Computed values

Task: estimate the DFT (PBEsol) result for an ordered alloy formed by replacing 1 out of every 32 Si atoms with C in Si in No. 227 (neutral Si31C cell of symmetry I-43m, in shear on (111) along [11-2], other stresses relaxed).
Answer: true shear stress (at 21% shear strain) 6.17 GPa, true shear stress (at 24.5% shear strain) 6.51 GPa, true shear stress (at 26.5% shear strain) 6.57 GPa, true shear stress (at 28% shear strain) 6.55 GPa, true shear stress (at 29.8% shear strain) 6.38 GPa and true shear stress (at 31.5% shear strain) 6.20 GPa

Q: What does RPBE give for an ordered alloy formed by replacing 1 out of every 6 Al atoms with Ga in AlN in No. 186 (wurtzite structure, neutral Al5GaN6 cell of symmetry P31m, in shear on (10-10) along [-12-10], other stresses relaxed)?
A: The true shear stress (at 1.4% shear strain) is 1.66 GPa, the true shear stress (at 3.5% shear strain) is 4.10 GPa, the true shear stress (at 7% shear strain) is 7.98 GPa, the true shear stress (at 10.5% shear strain) is 11.4 GPa, the true shear stress (at 14% shear strain) is 14.4 GPa and the true shear stress (at 17.5% shear strain) is 16.6 GPa.

Q: What does RPBE give for GaN in No. 186 (wurtzite structure, in shear on (11-20) along [0001], other stresses relaxed) (remark: past the first instability in r2SCAN)?
A: The true shear stress (at 35% shear strain) is 25.0 GPa, the true shear stress (at 38.5% shear strain) is 25.3 GPa, the true shear stress (at 40.2% shear strain) is 24.9 GPa and the true shear stress (at 42% shear strain) is 24.0 GPa.

Q: What does RPBE give for CSi in No. 186 (4H polytype, in shear on (10-11) along [-12-10], other stresses relaxed)?
A: The true shear stress (at 1.4% shear strain) is 2.60 GPa, the true shear stress (at 3.5% shear strain) is 6.48 GPa, the true shear stress (at 7% shear strain) is 12.7 GPa, the true shear stress (at 10.5% shear strain) is 18.5 GPa, the true shear stress (at 14% shear strain) is 23.7 GPa and the true shear stress (at 17.5% shear strain) is 28.2 GPa.

Task: estimate the DFT (PBEsol) result for Cu in No. 225 (in shear on (110) along [001], other stresses relaxed) (remark: past the first instability in r2SCAN).
Answer: true shear stress (at 21% shear strain) 15.6 GPa, true shear stress (at 24.5% shear strain) 16.7 GPa, true shear stress (at 28% shear strain) 16.9 GPa, true shear stress (at 29.8% shear strain) 16.6 GPa and true shear stress (at 31.5% shear strain) 16.1 GPa